Crystal & Symmetry & System & Method & Remark & Result \\
\hline
β-Ga2O3 (010) surface without adsorbates & - & surface Ga atom (bonded to 3 O, and to Cl of the adsorbate; 0.1 Å above the adsorbate-free surface's top heavy atom; one of 2 alike) beside the adsorbed product of the step HfCl4 → HfCl3* + Cl*, coverage 0.73 per nm² & PBEsol ΔSCF on r²SCAN+rVV10 geometries & its lab check passed, but had no case like this; the surface is metastable, as it has a lower form; the product may have lower forms & core-level Ga 2p3/2 binding-energy shift (relative to the substrate's own line) 0.17 eV \\
non-crystalline In-Zn oxide of metal composition In:Zn = 1:1 & - & Zn atom (bonded to 4 O; to 5 O without the defect; 2.62 Å from the defect) at interstitial H (charge -1; as a hydroxyl; nearest metals Zn at 2.5 Å, Zn at 2.6 Å, Zn at 2.7 Å, In at 2.8 Å and Zn at 3.0 Å) & HSE06 on r²SCAN geometries & such values missed their lab check; a learned potential made the glass; it may ionize in a larger cell; metals trap two of the electrons, and in HSE06 such forms are almost never as stable as charge +1; includes a lasting rearrangement of the glass & quadrupole coupling C_Q of ⁶⁷Zn 36.0 MHz \\
4H-CSi & - & Sc substituting for C, on the 2b site with 4 Si neighbours at a mean 1.88 Å, with the pure elements as reservoirs & r²SCAN with HSE06 band edges & not converged with the cell's size; not checked against measurements & formation energy with Fermi level in mid gap 7.45 eV; most stable charge with Fermi level in mid gap 1 e \\
amorphous SiBCN with 8% H (modelled as Si28B24N54C8H10) & - & one Ar atom & rev-vdW-DF2 on r²SCAN+rVV10 geometries & not checked against measurements; the glass is a bond-switching model; in some cells counted from a lower form of the glass & barrier to diffusion (highest point of the easiest path through the glass, relative to the lowest site, median over 5 cells) 1.90 eV \\
the aqueous cleavage of the Si-N bond of Si(OH)3-NH2 (a cluster model of silicon nitride) by F⁻ & - & 3 further explicit waters, etchant at 1 mol/L, associative path & ωB97M-V/SMD//B3LYP-D4 & this method missed its lab check; the change with temperature is unreliable; ωB97M-V's Si-N barriers are far below those from measured etch rates & Gibbs energy barrier at 80 °C (largest rise from the reactants or any minimum reached first) 58.7 kJ/mol; log10 of the Eyring rate per bond in s⁻¹ (80 °C, 1 mol/L of etchant) 4.2 \\
TiN & Fm-3m & B trapped at a vacancy of N, B next to 6 Ti, including the vacancy's formation, B taken from α-rhombohedral B, removed N referred to the pure element & r²SCAN+rVV10 on rescaled r²SCAN geometries & not checked against measurements & solution energy (without zero-point energy) 2.73 eV \\
reaction Ru(chd)(CO)3* → Ru(cyclo[CH2CHCHCHCHCH])(CO)3* + H* on Al-terminated RuAl(100) & - & chd: 1,3-cyclohexadiene & optB88-vdW//rev-vdW-DF2 & the same calculation in rev-vdW-DF2 missed its lab check; the barrier may be too low, as DFT didn't follow the whole path & energy of the transition state relative to the gas-phase reactant -0.70 eV \\
amorphous oxide with a metal composition of In:Ga:Zn = 4:2:3 & - & Zn atom (bonded to 5 O; to 4 O without the defect; 2.36 Å from the defect) at interstitial H (charge -1; as a hydroxyl; nearest metals Zn at 2.4 Å, Zn at 2.4 Å, Ga at 2.5 Å, Zn at 2.6 Å and Ga at 2.8 Å) & LAK on r²SCAN geometries & such values missed their lab check; a learned potential made the glass; it may ionize in a larger cell; metals trap two of the electrons, and in HSE06 such forms are almost never as stable as charge +1; the sign means little, as η is near 1 & quadrupole coupling C_Q of ⁶⁷Zn 32.6 MHz \\